CaBi$_2$TiO$_6$ (calcium bismuth titanium oxide) [R3] (at 4 GPa) was studied in HSE, where its calculated band gap equals 4.11 eV.